First-principles data

[r²SCAN] MoNb7 (space group No. 123), (100) facet, Nb3Mo-terminated, with 4 Nb beneath: WF = 3.6 eV
[r²SCAN] AgLaAs2 (space group No. 57), (010) facet, terminated by a half-occupied layer of La, with La and 2 As beneath: WF = 2.2 eV
[r²SCAN] Zn2AgSc3 (space group No. 123), (001) facet, Sc-terminated, with Zn beneath: WF = 3.3 eV
[r²SCAN] Al20Ti2Pr (space group No. 227), (110) facet, terminated by 1.5 Al (out of 5 Al), with a half-occupied layer of TiAl, 2 Al, 3.5 Al (out of 5 Al) and PrTiAl5 beneath: WF = 4.3 eV
[r²SCAN+rVV10] BiHgN (space group P-1), (011) surface, ending in BiHg0.5 (out of BiHg) over Hg: WF = 4.1 eV
[r²SCAN] RhNi3Mg2 (space group No. 166), (10-11) facet, Ni-terminated, with Mg beneath: WF = 3.6 eV
[r²SCAN] Nb2Si (space group No. 62), (100) facet, terminated by a half-occupied layer of Si, with Nb beneath: WF = 4.6 eV
[r²SCAN] Ga3Ba3Si (space group No. 44), (101) facet, terminated by a half-occupied layer of Ba, with Ga, Ba and Si beneath: WF = 2.2 eV
[r²SCAN] Ni4NbP16 (space group No. 15), (001) facet, P-terminated, with P and NiP beneath: WF = 5.3 eV
[r²SCAN] PtHg2 (space group P4/mmm), (100) surface, ending in PtHg over Hg: WF = 4.7 eV
[r²SCAN] Zn2LaBaGe2 (space group No. 164), (10-11) facet, La-terminated, with Zn beneath: WF = 2.5 eV
[r²SCAN+rVV10] In4Cu2Ba14N7 (space group No. 10), (001) facet, terminated by 2 Ba, with N beneath: WF = 2.6 eV
[r²SCAN] half-Heusler SnPtTi, (110) facet, SnPtTi-terminated, with SnPtTi beneath: WF = 4.4 eV
[r²SCAN] Ir4Sc5Si10 (space group No. 127), (210) facet, Si-terminated, with a half-occupied layer of Si, Si (out of ScSi), Ir (out of ScIr2), Si, Sc (out of ScSi), ScSi, a half-occupied layer of Si and Ir2Si beneath: WF = 4.6 eV
[r²SCAN] NiTi2 (space group No. 227), (110) facet, Ti3Ni2-terminated, with NiTi2 beneath: WF = 3.7 eV
[r²SCAN] Ni3Sc2Si (space group No. 194), (10-12) facet, Sc-terminated, with 2 Ni, Sc and Ni beneath: WF = 3.1 eV
[r²SCAN] Ni2SrGe (space group No. 194), (0001) facet, Ni-terminated, with Ge beneath: WF = 5.0 eV
[r²SCAN] IrBiSr2O6 (space group No. 14), (111) facet, O-terminated, with O beneath: WF = 4.2 eV
[r²SCAN+rVV10] CuAg2AsSe4 (space group No. 82), (110) facet, Se-terminated, with AgAs beneath: WF = 5.7 eV
[r²SCAN] AlGaZn2La (space group No. 44), (001) facet, Zn-terminated, with ZnAl beneath: WF = 4.0 eV
[r²SCAN] Ta2La3N6 (space group No. 139), (101) facet, terminated by a half-occupied layer of La, with N, La and N beneath: WF = 1.4 eV
[r²SCAN] In2Ca (space group No. 194), (10-12) facet, In-terminated, with In and 2 Ca beneath: WF = 3.5 eV
[r²SCAN] Co3InN (space group Pm-3m), (100) surface, ending in CoIn over Co2N: WF = 4.4 eV
[r²SCAN] Li2Sn5 (space group P4/mbm), (210) surface, ending in 2 Sn over Sn: WF = 4.3 eV